DFT results

Q: What does RPBE give for S substituting for Si at the (111) twin boundary in MnP-type NiSi (one solute atom per 1.14 nm²) (remark: not checked against measurements)?
A: The segregation energy from a substitutional site in bulk NiSi (negative if bound) (most stable site) is -0.49 eV.